Task: estimate the HSE06 result for Fe_i in hexagonal gallium(III) nitride (charge +2, spin 2, about Cs symmetry, nucleus: Ga with 4 N at 1.93 to 1.99 Å, 3.91 Å from the atom with the most spin).
Answer: e²qQ/h for ⁶⁹Ga 19.2 MHz, EFG asymmetry parameter η 0.14, net unpaired spin inside the atomic Voronoi polyhedron 0.015 electrons, N_s↑ − N_s↓ in the atom's PAW sphere 0.004 electrons, p-projected spin magnetization within the atom's PAW sphere 0.007 electrons and d-projected spin magnetization within the atom's PAW sphere 0.003 electrons